First-principles data

* an isolated pair of neutral Br and Re atoms, lowest electronic state found, relative to the separate atoms: scalar-relativistic Hartree-Fock (remark: not checked against measurements) interaction energy (0.35 Å apart) 8958.8 eV, interaction energy (0.4 Å apart) 6133.4 eV, interaction energy (0.45 Å apart) 4330.3 eV, interaction energy (0.5 Å apart) 3101.7 eV, interaction energy (0.6 Å apart) 1621.7 eV, interaction energy (0.7 Å apart) 910.1 eV
* B–Te pair (neutral atoms, isolated), state: lowest found, energy reference: free atoms: scalar-relativistic ωB97M-V (remark: not checked against measurements) interaction energy (0.45 Å apart) 773.9 eV, interaction energy (0.5 Å apart) 583.0 eV, interaction energy (0.6 Å apart) 337.3 eV, interaction energy (0.7 Å apart) 202.0 eV, interaction energy (0.8 Å apart) 126.0 eV, interaction energy (0.9 Å apart) 81.24 eV
* an isolated pair of neutral H and La atoms, lowest electronic state found, relative to the separate atoms: scalar-relativistic CCSD(T) (remark: not checked against measurements) interaction energy (1.4 Å apart) 0.088 eV, interaction energy (1.5 Å apart) -1.052 eV, interaction energy (1.6 Å apart) -1.836 eV
* Ga–Cd pair (neutral atoms, isolated), state: lowest found, energy reference: free atoms: scalar-relativistic Hartree-Fock (remark: not checked against measurements) interaction energy (0.7 Å apart) 692.2 eV, interaction energy (0.8 Å apart) 428.5 eV, interaction energy (0.9 Å apart) 273.2 eV, interaction energy (1 Å apart) 174.4 eV, interaction energy (1.1 Å apart) 109.1 eV, interaction energy (1.2 Å apart) 69.11 eV
* an isolated pair of neutral He and Cs atoms, lowest electronic state found, relative to the separate atoms: scalar-relativistic MP2 (remark: not checked against measurements) interaction energy (0.125 Å apart) 5094.0 eV, interaction energy (0.15 Å apart) 3738.1 eV, interaction energy (0.2 Å apart) 2233.3 eV, interaction energy (0.25 Å apart) 1430.5 eV, interaction energy (0.3 Å apart) 957.3 eV, interaction energy (0.35 Å apart) 669.1 eV
* Rb–Y pair (neutral atoms, isolated), state: lowest found, energy reference: free atoms: scalar-relativistic ωB97M-V (remark: not checked against measurements) interaction energy (1.3 Å apart) 67.91 eV, interaction energy (1.4 Å apart) 47.80 eV, interaction energy (1.5 Å apart) 34.05 eV, interaction energy (1.6 Å apart) 24.39 eV, interaction energy (1.8 Å apart) 12.63 eV, interaction energy (2 Å apart) 6.521 eV
* Al–Cr pair (neutral atoms, isolated), state: lowest found, energy reference: free atoms: scalar-relativistic CCSD(T) (remark: not checked against measurements) interaction energy (0.15 Å apart) 10732.9 eV, interaction energy (0.2 Å apart) 6127.0 eV, interaction energy (0.25 Å apart) 3878.5 eV, interaction energy (0.3 Å apart) 2642.1 eV, interaction energy (0.35 Å apart) 1793.4 eV, interaction energy (0.4 Å apart) 1246.4 eV
* Ca–Xe pair (neutral atoms, isolated), state: lowest found, energy reference: free atoms: scalar-relativistic CCSD(T) (remark: not checked against measurements) interaction energy (2.2 Å apart) 4.484 eV, interaction energy (2.4 Å apart) 2.489 eV, interaction energy (2.6 Å apart) 1.430 eV, interaction energy (2.8 Å apart) 0.864 eV, interaction energy (3 Å apart) 0.551 eV, interaction energy (3.25 Å apart) 0.331 eV
* Ru–Pd pair (neutral atoms, isolated), state: lowest found, energy reference: free atoms: scalar-relativistic CCSD(T) (remark: not checked against measurements) interaction energy (0.9 Å apart) 325.8 eV, interaction energy (1 Å apart) 196.2 eV, interaction energy (1.1 Å apart) 120.3 eV, interaction energy (1.2 Å apart) 74.47 eV, interaction energy (1.3 Å apart) 46.31 eV, interaction energy (1.4 Å apart) 28.44 eV
* H–Ar pair (neutral atoms, isolated), state: lowest found, energy reference: free atoms: scalar-relativistic r2SCAN (remark: not checked against measurements) interaction energy (0.6 Å apart) 40.05 eV, interaction energy (0.7 Å apart) 23.86 eV, interaction energy (0.8 Å apart) 14.87 eV, interaction energy (0.9 Å apart) 9.752 eV, interaction energy (1 Å apart) 6.706 eV, interaction energy (1.1 Å apart) 4.812 eV
* an isolated pair of neutral Rb atoms, lowest electronic state found, relative to the separate atoms: scalar-relativistic Hartree-Fock (remark: not checked against measurements) interaction energy (2.2 Å apart) 5.597 eV, interaction energy (2.4 Å apart) 3.400 eV, interaction energy (2.6 Å apart) 2.165 eV, interaction energy (2.8 Å apart) 1.455 eV, interaction energy (3 Å apart) 1.016 eV, interaction energy (3.25 Å apart) 0.662 eV
* Cr–Ga pair (neutral atoms, isolated), state: lowest found, energy reference: free atoms: scalar-relativistic PBE0 (remark: not checked against measurements) interaction energy (2 Å apart) 0.667 eV, interaction energy (2.2 Å apart) -0.307 eV, interaction energy (2.4 Å apart) -0.849 eV
* an isolated pair of neutral He and Ir atoms, lowest electronic state found, relative to the separate atoms: scalar-relativistic Hartree-Fock (remark: not checked against measurements; lacks spin-orbit coupling, which matters here) interaction energy (2 Å apart) 0.751 eV, interaction energy (2.2 Å apart) 0.567 eV, interaction energy (2.4 Å apart) 0.427 eV, interaction energy (2.6 Å apart) 0.270 eV, interaction energy (2.8 Å apart) 0.168 eV
* Sb–Tl pair (neutral atoms, isolated), state: lowest found, energy reference: free atoms: scalar-relativistic ωB97M-V (remark: not checked against measurements; lacks spin-orbit coupling, which matters here) interaction energy (2 Å apart) 3.882 eV, interaction energy (2.2 Å apart) 0.937 eV, interaction energy (2.4 Å apart) -0.563 eV, interaction energy (2.6 Å apart) -1.150 eV
* Ag–Pb pair (neutral atoms, isolated), state: lowest found, energy reference: free atoms: scalar-relativistic r2SCAN (remark: not checked against measurements; lacks spin-orbit coupling, which matters here) interaction energy (2 Å apart) 2.383 eV, interaction energy (2.2 Å apart) -0.338 eV, interaction energy (2.4 Å apart) -1.398 eV
* Cl–Sc pair (neutral atoms, isolated), state: lowest found, energy reference: free atoms: scalar-relativistic ωB97M-V (remark: not checked against measurements) interaction energy (0.15 Å apart) 12215.0 eV, interaction energy (0.2 Å apart) 7017.7 eV, interaction energy (0.25 Å apart) 4503.6 eV, interaction energy (0.3 Å apart) 3028.1 eV, interaction energy (0.35 Å apart) 2071.6 eV, interaction energy (0.4 Å apart) 1467.5 eV